Simulation summary

| compound | system | functional | remark | energy of reaction from the separated gas molecule and glass, negative when energetically favored [eV] |
|---|---|---|---|---|
| non-crystalline TiO₂ | reaction Ti-O + HCl → Ti-Cl + H-O of one molecule with one Ti-O bond, single typical site: bond length 1.92 Å, Ti under attack with 6 O neighbors, departing O with 3 Ti neighbors and angles to the bond of 102° and 160° | r²SCAN on r²SCAN+rVV10 geometries | the same calculation in r2SCAN+rVV10 missed its lab check on reaction energies; a learned potential made the glass; other bonds change too; the search is unsure in glasses with a metal; the molecule splits at another bond first; the attacked bond doesn't fully break | 1.55 |